Q: What does rev-vdW-DF2 give for Ti(OiPr)4 adsorbed on bare Pd(111) (associative (non-dissociative) adsorption at 0.61 nm⁻²)?
A: The shortest bond from adsorbate O to surface Pd is 2.27 Å.

Q: What does harmonic transition-state theory on RPBE//rev-vdW-DF2 give for the reaction C2H5* → CH3* + CH2* on Al-terminated D023-ZrAl3(110)?
A: The log10 of the forward rate constant in s⁻¹ (200 °C) is -5.5, the log10 of the forward rate constant in s⁻¹ (300 °C) is -2.2, the log10 of the forward rate constant in s⁻¹ (400 °C) is 0.1 and the log10 of the backward rate constant in s⁻¹ (300 °C, per site at unit coverages) is -5.4.

Q: What does r2SCAN give for an H atom (neighbours In at 1.87 Å (which has 5 O), In at 1.99 Å (5 O); nearest O at 2.45 and 2.68 Å) at an O vacancy holding two H (charge 0; as two H on metals; the missing O was bonded to 4 In; nearest metals In at 1.9 Å, In at 2.1 Å, In at 2.4 Å, In at 2.6 Å and In at 3.4 Å) in amorphous InZnO_x (In/Zn = 2/1) (remark: such values missed their lab check, which had only other elements; a learned potential made the glass)?
A: The quadrupole coupling C_Q of ²H is 0.057 MHz and the field-gradient asymmetry η is 0.15.

Task: estimate the r²SCAN+rVV10 result for Co_6/NH-TiN(111) (full NH layer on the next N sites) (most stable cluster geometry obtained, surface reaction not included) (remark: this method missed its lab check; the intact adatom is only metastable; rests on an intact structure that is metastable against reacting with the surface; an idealized termination).
Answer: binding energy per atom against isolated adatoms (positive if bound) -0.04 eV and energy to detach one atom as an isolated adatom -0.21 eV

Task: estimate the DLPNO-CCSD(T)/CBS//B3LYP-D4 plus ωB97M-V/SMD solvation result for the aqueous reaction Si(CH3)2(OSiH3)(C(CH3)3) + H2O → Si(OH)(CH3)2(C(CH3)3) + SiH3(OH) (solutes in molecular (undissociated) form, 1 M in pure water, implicit solvation only) (remark: checked against only a few measurements).
Answer: Gibbs energy of reaction at 25 °C 9.4 kJ/mol

Task: estimate the HSE06 (partly with r²SCAN force constants) + T-matrix and Boltzmann transport result for Mg incorporated on the Ga sublattice in alpha-gallia (R-3c) (q = +1, defect density 1×10²⁰ cm⁻³, without phonon-carrier scattering, orientational average) (remark: the same calculation in r2SCAN missed its lab check on dopants that give free carriers; the defect's scattering is probably a little low).
Answer: lattice thermal conductivity at 300 K (with only the defect's force-constant change) 12.5 W/(m K)

Task: estimate the r2SCAN result for an In atom (neighbours O at 2.02, 2.10, 2.18 and 2.49 Å; H at 1.70 Å; nearest metal In at 3.19 Å; 1.7 Å from the defect) at an O vacancy with one H 2.3 Å away (charge -1; as H on metal; the missing O was bonded to 3 In and 1 Ga; the metals nearest to the vacant site are Ga at 1.8 Å, In at 2.1 Å, In at 2.3 Å, In at 2.7 Å and Zn at 3.0 Å) in amorphous In-Ga-Zn-O (In:Ga:Zn = 3:1:2) (remark: not checked against measurements; a learned potential made the glass; the structure isn't a minimum in HSE06; it may ionize in a larger cell; metals trap two of the electrons, and in HSE06 such forms are almost never as stable as charge +1; without the cell's charged background, about 0.2 eV higher per unit of positive charge; with the core hole its sign may differ).
Answer: initial-state In 1s binding-energy shift (relative to its element's mean in the defect-free film) 0.14 eV and initial-state In 1s binding-energy shift (relative to the same atom without the defect) -0.18 eV

Task: estimate the HSE06 result for Pd incorporated on the W sublattice in tungstic oxide (P2₁/c) (remark: the carriers may be the host's own; a charge may not be stable; a further charge may be stable).
Answer: highest stable charge 2 e